Calculated properties

gaseous HfCl4(NCMe), name: (acetonitrile)tetrachlorohafnium by binary-encounter-Bethe (BEB) theory on Hartree-Fock orbitals with an ωB97M-V threshold (remark: not checked against measurements; Hartree-Fock's electronic state may differ from DFT's) → Maxwellian-averaged ionization rate coefficient at an electron temperature of 2 eV 3.6e-16 m³/s, Maxwellian-averaged ionization rate coefficient at an electron temperature of 3 eV 3.6e-15 m³/s, Maxwellian-averaged ionization rate coefficient at an electron temperature of 5 eV 2.7e-14 m³/s, Maxwellian-averaged ionization rate coefficient at an electron temperature of 10 eV 1.5e-13 m³/s
O vacancy with added F near the amorphous HfO$_2$/amorphous In$_2$O$_3$ interface, 5.4 Å into the amorphous HfO2 from interface 1 by HISS (remark: one site in one model; not checked against measurements) → binding energy with respect to atomic F (positive = exothermic binding), q = +1 → +1 7.39 eV
amorphous In-Ga-Zn oxide (In:Ga:Zn = 2:2:1), O atom (bonded to 2 In and 2 Ga; 2.44 Å from the defect) at interstitial H (charge +1; as a hydroxyl; nearest metals Ga at 2.3 Å, Ga at 2.4 Å, Ga at 2.6 Å, Zn at 2.7 Å and In at 2.7 Å) by LAK on r2SCAN geometries (remark: such values missed their lab check; a learned potential made the glass) → ¹⁷O QCC (C_Q) -2.62 MHz
wurtzite CoO(0001) with 5.7 bridging OH per nm² (a model of cobalt's native oxide) versus amorphous SiO2 with 4.1 OH per nm², initial uptake of tricarbonyl(trimethylenemethane)ruthenium after the inhibitor acetylacetone (enol) (100 Pa; a full layer wherever it stays), precursor at 10 Pa by transition-state theory on HSE06-D3(BJ)//r2SCAN+rVV10 (no better than guessing on published processes) (remark: r2SCAN+rVV10 missed its lab check on sticking probabilities; first steps on ideal surfaces, not a film's selectivity; one patch of a glass that a learned potential made; the limits are for a further step that takes 1 s or no time; the reference surface relaxed to a lower form; the slab has a lower form; this approach missed its lab check on selectivity; uptake on oxidised Co is rough) → lower bound on log10 of the oxidized Co:SiO$_2$ uptake-rate ratio at 250 °C -17.7, lower bound on log10 of the oxidized Co:SiO$_2$ uptake-rate ratio at 350 °C -14.7, upper limit of the common logarithm of the ratio of the uptake rate on oxidized cobalt to that on SiO$_2$ at 250 °C -15.4, upper limit of the common logarithm of the ratio of the uptake rate on oxidized cobalt to that on SiO$_2$ at 350 °C -10.7
cubic Ru (Fm$\bar{3}$m), Os replacing Ru at the coherent twin interface with (111) twin plane by r2SCAN meta-GGA (remark: not checked against measurements) → ΔE$_{seg}$ (site adjacent to the fault plane, nearest position, negative = segregation favored) -0.020 eV
gas-phase dissociative ionization e⁻ + BCl(NMe2) → B(NMe2) + Cl⁺ + 2 e⁻ by B2GP-PLYP-D3(BJ)//ωB97X-D3(BJ) (remark: not checked against measurements) → 0 K thermochemical limit for the reaction 16.67 eV
Al(CH$_3$)$_3$* + ScI$_3$* → Al(CH$_3$)$_3$I* + ScI$_2$* on Al$_3$Sc(111) (Al/Sc termination) by harmonic transition-state theory on RPBE//rev-vdW-DF2 (remark: an adsorbate has partly split; the saddle is only one stage's, and another may be higher; a lower minimum than the products' lies just after the saddle; DFT didn't follow the whole path) → log10 of the reverse reaction rate per site in s⁻¹ at unit coverages and 300 °C 13.1
non-crystalline Al$_2$O$_3$ with 7.2 surface OH groups per square nanometer, reaction OH* + OctSH → C8H17S* + H2O (OctSH = 1-octanethiol), 2.22 nm² cell, gas at 10 Pa by transition-state theory on r2SCAN+rVV10 (remark: this method missed its lab check on sticking probabilities; a lower path may exist; one patch of a glass that a learned potential made; the slab has a lower form) → base-10 logarithm of the per-site net rate in s⁻¹ at 150 °C, assuming no competing reactions -1.2, base-10 logarithm of the per-site net rate in s⁻¹ at 250 °C, assuming no competing reactions -1.5, base-10 logarithm of the per-site net rate in s⁻¹ at 350 °C, assuming no competing reactions -1.8, base-10 logarithm of the per-site net rate in s⁻¹ at 450 °C, assuming no competing reactions -2.0
the aqueous cleavage of the Si-N bond of Si(NH2)3-N(CH3)SiH3 (a cluster model of SiCN) by water, 3 further explicit waters, in pure water, associative path by B3LYP-D4/C-PCM (remark: this method missed its lab check; probably overstates the barrier, as another protonated group would leave first; ωB97M-V's Si-N barriers are far below those from measured etch rates) → increase in Gibbs energy at 25 °C across the pair of points setting the barrier in ωB97M-V 95.8 kJ mol⁻¹
cubic Cu (Fm$\bar{3}$m), vacancy-mediated vanadium diffusion on the Cu sublattice, path: the lowest for long-range travel by r2SCAN meta-GGA (remark: the same calculation in PBEsol missed its lab check) → ΔV$_m$ (> 0 if the migration barrier rises under compression) 1.7 Å3, rate of change of the diffusion barrier with equibiaxial tensile strain in the (111) plane, lowest value over orientations -28 meV/%, biaxial strain sensitivity of the activation energy for migration, (111) plane, tension positive, signed maximum over orientations -17 meV/%, smallest signed change in migration barrier per unit tensile strain over all orientations, uniaxial stress along [100] -62 meV/%, upper limit over orientations of the slope of hopping barrier versus tensile strain, uniaxial loading along [100] 37 meV/%
one Hf atom on free-standing pristine monolayer 1T-ZrS2, where it lands, in a periodic sheet of 48 atoms by r2SCAN+rVV10 → highest occupied eigenvalue aligned to the electrostatic vacuum potential on the atom's side -5.10 eV, LUMO level, with the atom-side vacuum level as zero -4.74 eV
wurtzite InN (P6$_3$mc), Mg-for-In substitution (MgIn), charge -1, no free-carrier scattering, 1e20 defects/cm³ by PBEsol (partly with r2SCAN force constants) + T-matrix and Boltzmann transport (remark: the same calculation in r2SCAN missed its lab check on dopants that give free carriers; the defect's scattering is probably a little low; the host's gap nearly or wholly closes in this functional) → average phonon-defect scattering rate at 0.5 THz 0.016 ns⁻¹, average phonon-defect scattering rate at 1 THz 0.24 ns⁻¹, average phonon-defect scattering rate at 1.5 THz 1.2 ns⁻¹, average phonon-defect scattering rate at 2 THz 3.6 ns⁻¹, average phonon-defect scattering rate at 3 THz 30 ns⁻¹, average phonon-defect scattering rate at 4 THz 58 ns⁻¹
the aqueous reaction H2O + Sn(OH)3(NHSn(OH)3) → Sn(OH)3(NH2) + Sn(OH)4, undissociated molecules at 1 mol/L in pure water, no explicit solvent by ωB97M-V/SMD//B3LYP-D4 (remark: checked against only a few measurements) → reaction Gibbs energy Δ$_r$G at 25 °C -19.1 kJ mol⁻¹, electronic energy difference ΔE$_{el}$ (products minus reactants) 6.9 kJ mol⁻¹
amorphous In-Ga-Zn oxide (In:Ga:Zn = 1:1:2), O atom (neighbours Ga at 1.80 Å (which has 4 O), Ga at 2.06 Å (6 O), In at 2.11 Å (5 O); 3.51 Å from the defect) at an O vacancy (charge 0; the missing O was bonded to 1 In, 1 Ga and 2 Zn; nearest metals Zn at 1.6 Å, Zn at 1.7 Å, In at 2.1 Å, Ga at 2.9 Å and Ga at 3.7 Å) by r2SCAN with a full core hole (remark: such values missed their lab check; a learned potential made the glass; includes a lasting rearrangement of the glass) → ΔE$_{onset}$ (O K-edge XAS, relative to the same atom without the defect) -0.35 eV, O K-edge XAS centroid shift vs. the same atom in the defect-free structure -0.26 eV
unsupported (010) nanosheet comprising 6 cationic layers of m-Hf$_{0.5}$Zr$_{0.5}$O$_2$ (P21/c), Hf and Zr in alternate planes, with 1 × (O replaced by 2 F) on each face per 27 Å² cell by one-shot HSE06 on r2SCAN+rVV10 orbitals and geometries (remark: not checked against measurements) → E$_{surf}$ (mean of both faces, relative to the crystal and free HF and H2O at 0 K) 0.19 J/m², energy with respect to the bulk monoclinic (P21/c) phase and isolated HF and H$_2$O molecules at 0 K 53.2 meV per cation, E(products) − E(reactants) per O replaced by 2 F when the clean slab reacts with HF and liberates H$_2$O -1.929 eV, ionization energy shift with respect to the bare film (referenced to the bulk band edge, average of both faces) -0.02 eV
HfO$_2$ (Pca2₁) doped with Sn at 6.25% of the cation sublattice, (111) film at 0% biaxial strain, one quasi-random Hf30Sn2O64 cell by DFT-LDA (remark: not checked against measurements) → orientationally averaged static dielectric constant, clamped cell 20.9, out-of-plane static dielectric constant at fixed strain 20.8, mean high-frequency relative permittivity 5.16, static dielectric constant along the long a axis at fixed strain 18.7, static relative permittivity ε$_r$ along the b axis at constant strain 22.9, static dielectric tensor component ε$_{33}$ at fixed strain, with 3 along the polar axis c 21.1
aqueous wet-etch step in which HF breaks the Si-Br bond of Si(SiH$_3$)$_3$-Br (a cluster model for silicon previously etched with a halogen), 2 further explicit waters, etchant at 1 mol/L, associative path by r2SCAN-D4/SMD//B3LYP-D4 (remark: this method missed its lab check) → Gibbs free energy barrier at 25 °C (largest rise from the reactants or any preceding minimum) 45.9 kJ mol⁻¹, lg(k/s⁻¹) per bond from Eyring theory at 25 °C and c(etchant) = 1 mol/L 4.8
amorphous phase of In-Ga-Zn-O with 3:1:1 cation stoichiometry, In atom (neighbours O at 2.08, 2.12, 2.17, 2.17 and 2.18 Å; nearest metal In at 3.24 Å; 2.22 Å from the defect) at an O vacancy (charge +2; the missing O was bonded to 2 In and 1 Ga; nearest metals Ga at 1.9 Å, In at 2.2 Å, In at 2.2 Å, In at 3.4 Å and In at 3.8 Å) by LAK on r2SCAN geometries (remark: such values missed their lab check, which had only other elements; a learned potential made the glass; includes a lasting rearrangement of the glass) → C_Q(¹¹⁵In) -115 MHz, asymmetry parameter η of the electric field gradient tensor 0.44
vacancy-compensated Ca-doped Pca2₁ HfO$_2$, Ca on 3.12% of cation sites and vacancies on 1.56% of O sites, (111) film at -2% biaxial strain, one quasi-random Hf31CaO63 cell, uniform polarization reversal through the tetragonal structure by DFT (PBEsol) (remark: the same calculation in r2SCAN+rVV10 missed its lab check; the tetragonal structure is no minimum here, so the path may pass by others; real films switch at far lower fields) → intrinsic coercive field from max. dE/dP along the path, forward switching 12.9 MV/cm, backward intrinsic coercive field (maximum-slope estimate from the switching path) 9.6 MV/cm
O_i in a-InGaZnO$_4$, charge 0, as a peroxide ion, with O bonded to Ga at 1.86 Å, and O bonded to Zn at 2.01 Å, In at 2.15 Å by r2SCAN meta-GGA (remark: a learned potential made the glass) → O–O bond length 1.477 Å, highest defect-mode frequency in the harmonic, fixed-host approximation 899 1/cm, Bader charge averaged over those O atoms -0.70 e
reaction TiH$_3$(g) + e⁻ → TiH$_2$⁻(g) + H(g) by ωB97M-V//ωB97X-D3(BJ) (remark: not checked against measurements; a ground state's spin is unsure) → 0 K thermochemical limit for the reaction 1.98 eV
t-HfO$_2$ (101) slab in vacuum (P42/nmc, 6 cation layers), indexed on a 3.6 × 3.6 × 5.2 Å cell, 1×2 cell, bare, doped with 2 Y for Hf and 1 O vacancy per 89 Å² cell, dopants in the middle layers by r2SCAN+rVV10 (remark: not checked against measurements; the doped film is only metastable) → average effective coordination number (ECN) of yttrium atoms 7.85, mean Y–ligand bond length 2.328 Å, average net Bader charge per Y atom 2.26 e, shortest interatomic distance d(Y–Y) 7.20 Å, nearest oxygen vacancy–yttrium distance 4.09 Å, avg. bond-vector change (far from dopants) 0.16 Å
gaseous MgEt(NH2)⁺, doublet, cation of: amido(ethyl)magnesium by ωB97X-D3(BJ) → Mg–C interatomic distance (central atom to ligand) 2.286 Å, Mg–N interatomic distance 1.842 Å, ∠C–Mg–N 173 deg
monolayer HfSe$_2$ on monolayer GaSe (parallel, AbbA CaB stacking), sites lettered from the bottom, anions in capitals, strained to a common lattice by r2SCAN+rVV10 (remark: not checked against measurements) → vacuum-aligned VBM (upper-side vacuum as zero, at 0.18 of the Γ-to-K path) -5.898 eV, projected weight of the highest-energy valence band state on layer 1 from the bottom 84 %, projected weight of the highest-energy valence band state on layer 2 from the bottom 16 %, conduction band minimum at M relative to the top vacuum level -4.979 eV, proportion of the conduction-band-edge state localised in layer 1 from the bottom 1 %, proportion of the conduction-band-edge state localised in layer 2 from the bottom 99 %